Simulation summary

ordered Ta0.5Nb0.5Ru [P4/mmm]
functional: PET-OMat-S (machine-learned potential)
bulk elastic modulus: 225 GPa

Sn4Rb2Cl5Br5 [Cm]
functional: DFT-PBEsol
bulk elastic modulus: 18 GPa

Nb4Li3NaN8 [R-3m]
functional: MACE-MPA-0 (machine-learned potential)
bulk elastic modulus: 132 GPa

zinc metastannate [C2/m]
functional: DFT-PBE
bulk elastic modulus: 74 GPa

potassium hexafluorotitanate [P-3m1]
functional: DFT-PBE
bulk elastic modulus: 28 GPa

AgLi3H4F8 [R-3m]
functional: SevenNet-l3i5 (machine-learned potential)
bulk elastic modulus: 42 GPa

MoTaS4 [P-6m2]
functional: r2SCAN+rVV10
bulk elastic modulus: 57 GPa

HfMoN2 [P-6m2]
functional: DFT-PBEsol
bulk elastic modulus: 316 GPa

W2NbCN2 [P-6m2]
functional: PET-MAD-S 1.6 (machine-learned potential)
bulk elastic modulus: 283 GPa

WMo2Si6 [C222]
functional: DFT (LDA)
bulk elastic modulus: 231 GPa

CsSbO3 [Pm-3m]
functional: DFT-PBEsol
bulk elastic modulus: 128 GPa

Hf4C3N [Pm-3m]
functional: DFT-r2SCAN
bulk elastic modulus: 257 GPa

Sn3Ge6Se4S2Te3 [Cm]
functional: PET-OMAD-S (machine-learned potential)
bulk elastic modulus: 40 GPa

Nb6CN2 [P-31m]
functional: PET-OMat-S (machine-learned potential)
bulk elastic modulus: 232 GPa

ZnMg3Cd4Te8 [I-4m2]
functional: PET-OMAD-S+D3(BJ) (machine-learned potential)
bulk elastic modulus: 43 GPa

silicon-I
functional: DFT-PBE
bulk elastic modulus: 89 GPa
observed: bulk modulus 99 GPa (diamond)

AlIn7O12 [P1]
functional: MACE-MPA-0+D3(BJ) (machine-learned potential)
bulk elastic modulus: 168 GPa

Co2Ni3Cu2 [R3m]
functional: EAM (force field)
bulk elastic modulus: 155 GPa

SnGeTi2O8 [Pmmm]
functional: rigid-ion Morse (force field)
bulk elastic modulus: 237 GPa

SnPb4MgSe2S4 [Pm]
functional: PET-OMAD-S (machine-learned potential)
bulk elastic modulus: 53 GPa

ordered SiTe1.5S0.5 [C2]
functional: DFT-PBE
bulk elastic modulus: 15 GPa

Sn2CuAu [Imm2]
functional: PET-OMat-S (machine-learned potential)
bulk elastic modulus: 75 GPa

Al5CuNiPt2 [P3m1]
functional: DFT-PBEsol
bulk elastic modulus: 131 GPa

HfIn2SiO7 [Cm]
functional: SevenNet-l3i5+D3(BJ) (machine-learned potential)
bulk elastic modulus: 110 GPa

SnZnMgO4 [Imma]
functional: rigid-ion Morse (force field)
bulk elastic modulus: 153 GPa

GaIn5Te3Se3 [Cm]
functional: PET-OMat-S+D3(BJ) (machine-learned potential)
bulk elastic modulus: 26 GPa

AlGa3As3Sb [Pmm2]
functional: DFT-PBEsol
bulk elastic modulus: 65 GPa

Cs2IBr [P4/mmm]
functional: DFT-r2SCAN
bulk elastic modulus: 10 GPa

WMo2O9 [P-3m1]
functional: PET-OMAD-S (machine-learned potential)
bulk elastic modulus: 221 GPa

Mg2SiGeO6 [Cm]
functional: rigid-ion Morse (force field)
bulk elastic modulus: 133 GPa

CdZnNi4O8 [I-4]
functional: PET-OMat-S (machine-learned potential)
bulk elastic modulus: 134 GPa

TaNb3Al12 [Pmmm]
functional: SevenNet-l3i5 (machine-learned potential)
bulk elastic modulus: 133 GPa